Calculated properties

Ca₃MgTe₄ in Cmmm, #65 / r2SCAN / lattice thermal conductivity along a at 300 K by the Boltzmann equation in r2SCAN: 3.73 W/(m K) / lattice thermal conductivity along b at 300 K by the Boltzmann equation in r2SCAN: 3.50 W/(m K) / lattice thermal conductivity along c at 300 K by the Boltzmann equation in r2SCAN: 3.96 W/(m K) / free path beyond which half of the heat is carried at 300 K by the Boltzmann equation in r2SCAN: 46.0 nm / mean lattice thermal conductivity with one isotope of each element at 300 K by the Boltzmann equation in r2SCAN: 3.78 W/(m K) / share of the heat-carrying phonons' scattering that is by four-phonon collisions at 300 K by the Boltzmann equation in r2SCAN: 17.8 %
ordered Mg₀.₅Cd₀.₅O in R3̄m, #166 / HSEsol / volume: 10.9 Å³ per atom
YCoGe2 in Cmcm / r2SCAN / phonon-limited resistivity at 300 K along the best direction in r2SCAN, with any correction for spin-orbit coupling: 14.23 μΩ cm
BFe₆Si₂(303̄1) slab in P6̄2m, #189 / r2SCAN / surface energy: 2.40 J/m²
AgAl₃As₂Te₂ in P4̄m2, #115 / r2SCANh / magnetic moment: 0.00 μB per atom
scheelite GeHfO₄ / Boltzmann equation in the hybrid HSE06 / share of the lattice thermal conductivity that is tunnelling between modes at 300 K by the Boltzmann equation in HSE06: 3.01 % / ratio of the best direction's lattice thermal conductivity to the worst's at 300 K by the Boltzmann equation in HSE06: 1.43 / lattice thermal conductivity in its worst direction at 300 K by the Boltzmann equation in HSE06: 9.59 W/(m K) / mean width of the phonons, as a share of their frequency, in HSE06 at 300 K: 1.1 % / mean lattice thermal conductivity at 300 K by the Boltzmann equation in HSE06: 12.36 W/(m K)
CoGa₂Hf₆ in P6̄2m, #189 / r2SCAN / volume: 19.1 Å³ per atom
B₂CrRh₂Ti in P6̄2m, #189 / r2SCAN (remark: the magnetic order is undecided) / largest atomic moment: 1.93 μB / magnetisation: 0.13 T / size of the spin polarisation at Fermi level: 12 % / lead of parallel spins over the best other order: -44 meV per magnetic atom
N₆Th₃U in R3̄, #148 / r2SCAN / bulk modulus: 170 GPa
Na2Lu2B2TeO10 in P21/c, (010) surface / r2SCAN / ionization energy: 5.89 eV
Al₂NNb₃(100) slab in P4₁32, #213 / r2SCAN / surface energy: 2.49 J/m²
Al₂GeSc in I4/mmm, #139 / r2SCAN / density: 4.11 g/cm³ / energy above competing phases: 44 meV/atom / cohesive energy: 4.21 eV/atom / states at Fermi level: 0.26 per eV per atom